First-principles data

Rb2Zr3Te6 in C2/m by r2SCAN → heat of formation -1.18 eV atom⁻¹